{"formula": "clean Ag(111)", "case": "ordered monolayer of the phosphonic acid C6H6F9O3P (R-PO(OH)2 → RPO3H* + ½ H2, R = 1H,1H,2H,2H-perfluorohexyl), 2.32 × 10¹⁴ molecules/cm², 1 per cell", "xc": "optB88-vdW on rev-vdW-DF2 geometries", "remark": "not checked against measurements; noisy by about 0.05 eV", "bare-substrate work function [eV]": 4.79}
{"formula": "C₂H₅ on Rh(111) in the presence of preadsorbed EtCp (1.9 ligands/nm²)", "case": "surface cell area 1.57 nm²", "xc": "RPBE//rev-vdW-DF2", "remark": "the same calculation in rev-vdW-DF2 missed its lab check on clean surfaces", "ΔEf [CH₄(g)/H₂(g) reference] [eV]": 1.63}
{"formula": "ligand-exchange pathway from ScBr₃ + SiH₂I₂ to ScBr₂I + SiH₂BrI in the gas phase", "xc": "transition-state theory with Eckart tunneling on CCSD(T)//ωB97X-D3(BJ)", "remark": "not checked against measurements; its basis overbinds saddles with such heavy atoms, so the barrier is probably too low", "common logarithm of the high-pressure limiting rate coefficient in cm³ molecule⁻¹ s⁻¹ at 100 °C": -16.8, "common logarithm of the high-pressure limiting rate coefficient in cm³ molecule⁻¹ s⁻¹ at 200 °C": -16.5, "common logarithm of the high-pressure limiting rate coefficient in cm³ molecule⁻¹ s⁻¹ at 300 °C": -16.3, "common logarithm of the high-pressure limiting rate coefficient in cm³ molecule⁻¹ s⁻¹ at 400 °C": -16.1}
{"formula": "organosilicate glass (SiCOH) with CH3/Si = 1/3 (Si₃₀C₁₀O₅₅H₃₀ model)", "case": "reaction Si-O + HBr → Si-Br + H-O of one molecule with one Si-O bond, transition structure for scission of a representative 1.61 Å bond in a 138° Si–O–Si bridge, target Si bound to 4 O, departing O to 2 Si", "xc": "r2SCAN+rVV10", "remark": "the glass is a bond-switching model", "Si(attacked)–O(leaving) distance [Å]": 2.25, "separation between the Si under attack and the incoming molecule's Br [Å]": 2.30, "separation of the migrating hydrogen from the molecule-derived bromine [Å]": 2.25, "r(leaving O···transferred H) [Å]": 0.98}
{"formula": "ruthenium metal (Ru)", "sg": "P6₃/mmc", "case": "Si_Ru-H_i pair, 96-site supercell, pair separation 4.46 Å, 1 common host neighbor, H coordinated by 6 Ru", "xc": "r2SCAN", "relaxation volume change ΔV_rel on pairing [Å^3]": -0.1, "max. displacement of a matrix atom [Å]": 0.05, "Bader charge on Si [e]": 0.35, "shortest silicon-ruthenium distance [Å]": 2.60, "offset Δr(Si) from the lattice site [Å]": 0.01, "Bader charge on H [e]": -0.20}
{"formula": "ZnTe (F-43m) at a substitutional In doping level of 2.8×10²⁰ cm⁻³ (Zn-site dopant fraction x = 1.56%)", "case": "regular array of uncharged dopant atoms, r2SCAN+rVV10-optimized cell of the undoped host, spin-orbit effects omitted", "xc": "TASK on r2SCAN geometries", "remark": "not checked against measurements", "calculated mean energy of the minority-spin In s level in the gap (above the valence band edge) [eV]": 2.62, "calculated bottom of the minority-spin In s level in the gap (above the valence band edge) [eV]": 2.39, "calculated top of the minority-spin In s level in the gap (above the valence band edge) [eV]": 2.67, "filling of the minority-spin In s level in the gap [%]": 0.0, "share on In of the minority-spin In s level in the gap [%]": 35}
{"formula": "HfO2", "sg": "Pca21", "case": "F on O's site next to N on O's site, charge +1, spin 1/2, on the O site with 3 Hf at a mean 2.10 Å and the O site with 3 Hf at a mean 2.10 Å, about C1 symmetry, nucleus: Hf with 6 O at 2.03 to 2.28 Å and 1 N at 2.20 Å, 2.2 Å from the atom with the most spin", "xc": "HSE06", "remark": "the electron may be partly the host's own", "integrated spin magnetization in the atom's Voronoi volume [electrons]": -0.006, "s-orbital spin population in the atom's PAW sphere [electrons]": -0.001, "d-orbital spin population in the atom's PAW sphere [electrons]": -0.008}
{"formula": "elementary step WF₆* → WF₅* + F* on tetragonal WSi₂(112) (Si termination) with CH₃ pre-adsorbed at 4.8 per nm²", "case": "surface cell area 1.24 nm²", "xc": "RPBE//rev-vdW-DF2", "remark": "the layer rearranges into a higher form than its reference, and a lower one may exist; DFT didn't follow the whole path", "energy barrier for the surface reaction from the adsorbed initial state [eV]": 2.67, "ETS relative to the gas-phase reactant [eV]": 2.66}